Computed values

monoclinic Ge4SSe3 (Pm, No. 6)
functional: LDA
remark: without LO-TO splitting
top zone-centre optical mode: 282 cm^-1

rhombohedral KMnAl10O17 (R3m, No. 160)
functional: r2SCAN
net magnetization: 0.14 μ_B/atom

Zr3TiSe8 (Amm2)
functional: PBEsol
calculated smallest direct gap: 0.676 eV

tetragonal WCrCN (I-4m2, No. 119)
functional: AM05
calculated band gap: 0.00 eV

monoclinic ZrTa4C5 (C2/m, No. 12), +2.4% (001) biaxial strain, out-of-plane dimension fixed
functional: PBE
electronic density of states near the Fermi level (within about 0.2 eV): 0.307 states/eV per atom
energy relative to the unstrained structure: 29.20 meV atom⁻¹
average in-plane stress (tensile positive): 15.99 GPa

low quartz (silicon(IV) oxide), +2% (0001) biaxial strain, out-of-plane dimension fixed
functional: PBE
calculated band gap: 5.74 eV
observed: unstrained SiO2 (quartz, P3121): band gap = 9.0 eV (approximate)

K2TaBiO6 (P4mm), on the lattice of K2TaNbO6
functional: PBE
mean nearest-neighbour distance: 2.162 Å
average distance from the Bi site to its 6 nearest neighbors: 2.050 Å

MgCu2-type SrAl2 (Fd-3m, No. 227)
functional: PBEsol
heat of formation: -0.28 eV per atom